Calculated properties

## interstitial H atom close to the interface between Al<sub>2</sub>O<sub>3</sub> and 4H-SiC(0001), d = 5.1 Å into 4H-SiC, interface 2, 4H-SiC (000-1) (C face)/Al<sub>2</sub>O<sub>3</sub>, q = +1: bonded to 1 C + 1 Si, q = -1: bonded to 3 Si
DFT-HSE06 results
remark: one site in one model; this method missed its lab check
disproportionation energy U_eff for 2 D^q → D^(q+1) + D^(q−1), q = 0: -1.06 eV

## amorphous SiO2 of low density, one NO molecule
transition-state theory on rev-vdW-DF2 on r²SCAN+rVV10 geometries results
remark: not checked against measurements; the glass is a bond-switching model; the search can miss sites where the gas takes an electron or reacts; uncertain by an order of magnitude or more; a real film may be far more permeable; in some cells what the saddle joins is unconfirmed, or the top is approximate, as no saddle converged
median log10 gas permeability over 5 cells (mol·m⁻¹·s⁻¹·Pa⁻¹, dilute limit, 25 °C): -12.2
median log10 gas permeability over 5 cells (mol·m⁻¹·s⁻¹·Pa⁻¹, dilute limit, 200 °C): -12.7
median log10 gas permeability over 5 cells (mol·m⁻¹·s⁻¹·Pa⁻¹, dilute limit, 400 °C): -13.0
median log10 gas permeability over 5 cells (mol·m⁻¹·s⁻¹·Pa⁻¹, dilute limit, 900 °C): -13.0

## HfSiO<sub>4</sub> (I4<sub>1</sub>/amd, no. 141), Mn replacing Hf (Mn<sub>Hf</sub>), charge -2, spin 5/2, about D2d symmetry, nucleus: Mn with 8 O at 2.17 to 2.42 Å, part of the defect and with the most spin
DFT-HSE06 results
atomic spin population (Voronoi partitioning): 4.693 electrons
PAW-sphere s spin population of the atom: 0.017 electrons
p-orbital spin population in the atom's PAW sphere: 0.016 electrons
d-orbital spin population in the atom's PAW sphere: 4.595 electrons

## an O vacancy near the interface of amorphous ZrO2 on amorphous Al2O3, 0.6 Å into the amorphous ZrO2 from interface 1, total charge 0, reaction: the O vacancy + H2 → 2 H on its cations
DFT-HSE06 results
remark: one path at one site in one model; the H2 is bound to the site; an end point may not be fully relaxed; not checked against measurements
E<sub>FS</sub> relative to neutral site + H<sub>2</sub>(g): -0.61 eV

## alpha-Al<sub>2</sub>O<sub>3</sub>, Ag replacing Al (Ag<sub>Al</sub>), charge 0, spin 1, about C3 symmetry, nucleus: O with 3 Al at 1.84 to 1.99 Å and 1 Ag at 2.13 Å, 2.13 Å from the atom with the most spin, mean of 3 alike
PBEsol on HSE06 geometries results
isotropic hyperfine parameter a for ¹⁷O: -24.3 MHz
axial component of the ¹⁷O hyperfine tensor, (A∥ − A<sub>iso</sub>)/2: -15.5 MHz
eQV_zz/h at the ¹⁷O nucleus: 2.60 MHz
atomic spin population (Voronoi partitioning): 0.183 electrons

## three-step thermal ALD of iridium on the Ir(100) surface with an IrCp(COD)–O<sub>2</sub>–H<sub>2</sub> pulse sequence, doses: 10 Pa for 2 s then 100 Pa for 10 s then 100 Pa for 10 s, with 5 s purges, cod: 1,5-cyclooctadiene
a mean-field microkinetic model on RPBE//rev-vdW-DF2 (worse than guessing on published processes) results
remark: this model missed its lab check; the model has no sink for the precursor's carbon, so any that stays limits growth; etching; that may be false, as this functional puts deposition too far uphill; etching may be this functional's error
net Ir loading per cycle at T = 100 °C: -20000 atoms/nm²
net Ir loading per cycle at T = 200 °C: -1.2e+07 atoms/nm²
net Ir loading per cycle at T = 300 °C: -8.8e+06 atoms/nm²
net Ir loading per cycle at T = 400 °C: -6.5e+06 atoms/nm²

## aqueous oxidation of the Si-Si bond of Si(OH)-Si at a corner of a ten-atom cage cut from silicon and capped with H, as on a (111) face (a cluster model of silicon) by peracetic acid with HF, single-step oxidation, alternative to the lowest path found, 3 added explicit waters, 1 M preassembled etchant
PBE0-D3(BJ)/SMD//B3LYP-D4 results
remark: this method missed its lab check
Gibbs free energy barrier at 25 °C (largest rise from the reactants or any preceding minimum): 80.9 kJ mol⁻¹

## tetragonal (P42/nmc) ZrO<sub>2</sub>:La,H with La at a cation-site fraction of 3.12% and H at an anion-site fraction of 1.56%, zero external stress, random alloy modelled by one Zr<sub>31</sub>LaO<sub>63</sub>H SQS
r²SCAN+rVV10 results
remark: not checked against measurements
min(a<sub>pc</sub>, b<sub>pc</sub>, c<sub>pc</sub>): 5.100 Å
intermediate pseudo-cubic cell parameter: 5.100 Å
largest of the three pseudocubic cell lengths: 5.218 Å

## otherwise clean Si(001)-2×1 with a top layer of Ge, reaction BCl* → B* + Cl* (decomposition of an adsorbed fragment; the group's Cl moves to a surface Ge atom that is two bonds from its site) bridging the two atoms of one dimer (Ge and Ge), cell area 2.36 nm²
r²SCAN+rVV10 results
remark: the reference surface isn't in its lowest form
TS bond length of the new Cl-Ge bond: 2.33 Å
saddle-point distance R(B···Cl) of the bond broken in the reaction: 2.64 Å

## porous methylated silica glass (SiCOH) containing two CH3 groups per three Si (modeled by Si<sub>27</sub>C<sub>18</sub>O<sub>45</sub>H<sub>54</sub>), reaction Si-O + H2S → Si-SH + H-O of one molecule with one Si-O bond, attack on Si bonded to 3 O and 1 C, cleaving one 1.63 Å bond to O that bridges 2 Si at 144°, site chosen for low TS energy
r²SCAN+rVV10 results
remark: this method missed its lab check on reaction energies; the glass is a bond-switching model
reaction Gibbs energy at 25 °C and 1 bar partial pressure of each gas: 0.91 eV
reaction Gibbs energy at 400 °C and 1 bar partial pressure of each gas: 1.49 eV
reaction Gibbs energy at 900 °C and 1 bar partial pressure of each gas: 2.21 eV

## perovskite BaTiO<sub>3</sub> supercell of 8 formula units with 1 Ti replaced by Y and 1 H added interstitially, minimum-energy configuration among those sampled, fully optimized, P1 symmetry, a ≤ b ≤ c in pseudocubic notation
DFT-PBEsol results
remark: the same calculation in r2SCAN+rVV10 missed its lab check; the cell is polar, so this may be a frozen ferroelectric's response
soft-mode frequency along the a axis: 127 cm⁻¹
soft-mode frequency ω<sub>s</sub> in the b direction: 137 cm⁻¹
wavenumber of the soft transverse optical phonon polarised along c: 149 cm⁻¹
relative contribution of the soft mode to the lattice dielectric constant along a: 0.15
fraction of the b-axis ionic permittivity due to the soft mode: 0.12
soft-mode fraction of the ionic dielectric constant along c: 0.28

## Ga-doped zinc-blende Zn<sub>0.67</sub>Mg<sub>0.33</sub>O (4.17% of cation sites) with 2.08% compensating cation vacancies, zero external stress, random alloy modelled by one Zn<sub>29</sub>Mg<sub>16</sub>Ga<sub>2</sub>O<sub>48</sub> SQS
HSE06 on r²SCAN+rVV10 geometries results
remark: not checked against measurements
energy above the wurtzite phase: 40.1 meV per formula unit

## O<sub>2</sub> interstitial in melt-quenched amorphous InGaZnO<sub>4</sub> (quench rate: 3 K/ps), mean of void-adjacent sites
r²SCAN + transition-state theory results
remark: a learned potential made the glass; not checked against measurements; it may sooner change its charge at most sites; a lower hop is often missed; one hop doesn't show how mobile it is
log₁₀(k/s⁻¹) of the lowest-barrier O<sub>2</sub> migration hop at 100 °C, q = 0: -9.3
log₁₀(k/s⁻¹) of the lowest-barrier O<sub>2</sub> migration hop at 250 °C, q = 0: -3.2
log₁₀(k/s⁻¹) of the lowest-barrier O<sub>2</sub> migration hop at 400 °C, q = 0: 0.2

## GaN(0001) with three OH and one H<sub>2</sub>O per four surface Ga atoms (one adsorbate on each), band of the O-H stretch of weakly hydrogen-bonded OH bonded to Ga (the lower in wavenumber of 2 such; 5 modes per cell), 1.0 nm² surface cell
rev-vdW-DF2 results
remark: not checked against measurements; the slab has an unscreened polarization field
IR intensity per cell with the field normal to the surface: 28 km/mol

## (100) silicon with a 2×1 dimer reconstruction and every dimer atom singly H-terminated, etch step (*Si)2(*SiH)SiH + H(g) → (*Si)(*SiH)SiH2 + *Si• (H• breaking the Si-Si back bond; biaxially strained by +2%), cell area 1.23 nm²
r²SCAN+rVV10 results
remark: not checked against measurements
product energy relative to the separated reactants: -1.04 eV

## SiHCl<sub>3</sub>/β-Si<sub>3</sub>N<sub>4</sub>(0001) (clean surface), molecular adsorption, coverage 0.67 nm⁻²
RPBE-D3//r²SCAN+rVV10 results
remark: not checked against measurements; the surface is metastable, as it has a lower form; at best metastable, as a reacted form is lower in r2SCAN+rVV10
ΔE<sub>ads</sub> (negative means binding): -2.63 eV

## fluorinated monoclinic HfO2(001), with 7.6 bridging F per nm², Hf atom (bonded to 4 N, and to O and F of the surface) of intact adsorbed Hf(NMe2)4, coverage 0.95 per nm²
r²SCAN ΔSCF on r²SCAN+rVV10 geometries results
remark: its lab check passed, but had no case like this; one of several forms of this termination; the surface is metastable, as it has a lower form; less sure for a transition metal in a compound
hafnium 4f7/2 core-electron binding energy shift (ΔCEBE) from the same level in the substrate: -0.98 eV
initial-state term of ΔE<sub>B</sub>(Hf 4f7/2) relative to the substrate line: -1.01 eV
relaxation contribution to the Hf 4f7/2 chemical shift with respect to the substrate peak: 0.03 eV

## amorphous Ga-Zn oxide (Ga:Zn = 1:5), Zn atom (bonded to 4 O; 2.44 Å from the defect) (the higher in coupling of 2 such) at interstitial H (charge +1; as a hydroxyl; nearest metals Zn at 2.4 Å, Zn at 2.4 Å, Zn at 2.5 Å, Zn at 2.6 Å and Zn at 2.8 Å)
DFT-r2SCAN results
remark: such values missed their lab check; a learned potential made the glass; includes a lasting rearrangement of the glass
⁶⁷Zn C_Q: 21.9 MHz
η<sub>Q</sub>: 0.63

## Mo(110) with 0.5 ML O in threefold hollows, (2×1), band of the in-plane vibration of H bonded to three Mo (mixed with the up-and-down vibration of H bonded to three Mo; the higher in wavenumber of 2 such; one mode per cell) at the reacting site after the step H2O → OH* + H* (H2O dissociates at a bond to H), 1.1 nm² surface cell
rev-vdW-DF2 results
remark: such values missed their lab check in r2SCAN+rVV10; the product may have lower forms
wave number (harmonic): 849 cm⁻¹

## bilayer of H-WSTe (S-W-Te from the bottom) in AbA BcB stacking, stacking order: bottom → top, anions: uppercase
rev-vdW-DF2 results
remark: not checked against measurements; rough, as the gap is nearly or fully closed
theoretical bandgap energy: 0.1 eV

## amorphous Ga2O3, Ga atom (bonded to 4 O; 3.35 Å from the defect) at an O vacancy holding one H (charge -1; as H on metal; the missing O was bonded to 3 Ga; nearest metals Ga at 1.6 Å, Ga at 1.9 Å, Ga at 2.1 Å, Ga at 3.2 Å and Ga at 3.4 Å)
DFT-r2SCAN results
remark: such values missed their lab check; a learned potential made the glass; metals trap two of the electrons
⁷¹Ga quadrupolar coupling constant C_Q: 12.2 MHz
η<sub>Q</sub>: 0.72

## amorphous Ga-Zn mixed oxide with a molar Ga-to-Zn ratio of 1:2, Zn atom (bonded to 3 O and 1 H; to 4 O without the defect; 1.84 Å from the defect) at an O vacancy holding one H (charge +1; as H on metal; the missing O was bonded to 1 Ga and 3 Zn; nearest metals Ga at 1.8 Å, Zn at 2.3 Å, Zn at 2.4 Å, Zn at 2.5 Å and Zn at 3.6 Å)
LAK on r²SCAN geometries results
remark: such values missed their lab check; a learned potential made the glass; the sign means little, as η is near 1
⁶⁷Zn C_Q: -26.2 MHz

## Pd-doped Σ19(331)[1-10] symmetric tilt GB of fcc Cu, 1 solute atom per 1.11 nm²
DFT-PBEsol results
remark: only its sign in r2SCAN was checked against measurements
Δ(2γ_int) per solute atom in the Rice-Wang model, solute at its most stable site on either fracture surface (negative = embrittling): 0.14 eV

## Os (P63/mmc), in tension along [2-1-10], other stresses relaxed
DFT-r2SCAN results
minimum phonon frequency over q-points commensurate with a small supercell at a tensile strain of 10% (excluding acoustic modes at Γ, imaginary given as negative): 1.35 THz

## RuSi (Pm-3m), in shear on (110) along [001], other stresses relaxed
DFT-r2SCAN results
volumetric strain at a shear strain of 1.4%: 0.0 %
volumetric strain at a shear strain of 3.5%: 0.1 %
volumetric strain at a shear strain of 7%: 0.4 %
volumetric strain at a shear strain of 10.5%: 0.9 %

## elementary step AlH(CH<sub>3</sub>)<sub>2</sub>Cl* + TiCl<sub>3</sub>* → Ti(CH<sub>3</sub>)Cl<sub>3</sub>* + AlH(CH<sub>3</sub>)Cl* on Al-terminated Al<sub>3</sub>Ti(110)
harmonic transition-state theory on RPBE//rev-vdW-DF2 results
remark: a lower path, on which other bonds change too, may exist
200 °C forward rate constant per site at unit coverages, log10(k/s⁻¹): 1.6
300 °C forward rate constant per site at unit coverages, log10(k/s⁻¹): 3.4
400 °C forward rate constant per site at unit coverages, log10(k/s⁻¹): 4.7
log10 of the reverse reaction rate per site in s⁻¹ at unit coverages and 300 °C: 0.6

## the reaction Ni(PF3)4(g) + 1/2 [Al(N(CH3)2)3]2(g) → NiAl(s) + 4 PF3(g) + 3 CH3NCH2(g) + 3/2 H2(g)
r²SCAN+rVV10//rev-vdW-DF2 results
remark: this method missed its lab check, putting depositions too far uphill
reaction free energy at 300 °C with each gas at 1 bar: -0.11 eV

## Si<sub>3</sub>H<sub>8</sub>* → SiH<sub>3</sub>SiHSiH<sub>3</sub>* + H* elementary reaction on Si-terminated IrSi ((011) facet, axes b < a < c) with an F precoverage of 5.1 per nm², supercell area of 1.57 nm²
r²SCAN+rVV10//rev-vdW-DF2 results
remark: not checked against measurements; an adsorbed state may be short-lived; it may split as it lands; a bond is so stretched that an adsorbate may be little more than its pieces
ΔE<sub>r</sub> (each adsorbed species calculated separately): -2.51 eV

## monoclinic ZrO2 (P21/c), F on O's site next to Ge on Zr's site, charge 0, spin 1/2, on the O site with 3 Zr at a mean 2.09 Å, about C1 symmetry
DFT-HSE06 results
remark: this charge is never the stable one
total fluorine spin population: 0.04 electrons
total germanium spin population: 0.48 electrons
total oxygen spin population: 0.43 electrons
total zirconium spin population: 0.04 electrons

## Al<sub>2</sub>Cu (I4/mcm, no. 140), vacancy-mediated vanadium diffusion, Al-site substitutional–vacancy pair, vacancy also on the Al site
PBEsol on r²SCAN geometries results
remark: not checked against measurements
solute–vacancy binding enthalpy at 0 K (positive when the pair is bound): 0.53 eV

## TaN (P-62m, no. 189), dissolved Ru, chemical potentials bounded by the elemental phases or spontaneous vacancy formation, competing compounds not considered
DFT-r2SCAN results
remark: this method missed its lab check; may not be converged with the cell's size; this route is in doubt
equilibrium activation energy Q for diffusion via Ta vacancies in the Ta-rich limit, measured from its lowest-energy site: 6.31 eV
Q (V_Ta mechanism, equilibrium, N-rich, from the most stable site): 3.61 eV

## Si in place of Ru at the RuAl(110) / TaN(0001) (WC-type, Ta-terminated) coincidence interface, 1.51 nm² of interface per solute atom, surface cell ratio 6:10, relative rotation 24.7°, residual TaN strain 1.6% / -0.5%
DFT-r2SCAN results
remark: this method missed its lab check; an idealized interface, with no sites tried inside the TaN; a lower, rearranged form isn't counted; the host has moments that may be an artifact; the conductor would break within itself first
Rice-Wang change in work of separation per solute atom, solute on the TaN fracture surface (negative if embrittling): -0.68 eV